[r2SCAN meta-GGA] TaMoIrPt in Pmmm: imaginary part of the interband dielectric function at 3 eV = 25, imaginary part of the interband dielectric function at 5 eV = 14
[r2SCAN meta-GGA] Sc5Ru4Cd in P4/mmm: imaginary part of the interband dielectric function at 0.5 eV = 56, imaginary part of the interband dielectric function at 0.75 eV = 22, imaginary part of the interband dielectric function at 1 eV = 11, imaginary part of the interband dielectric function at 1.25 eV = 6.9, imaginary part of the interband dielectric function at 1.5 eV = 8.0, imaginary part of the interband dielectric function at 2 eV = 12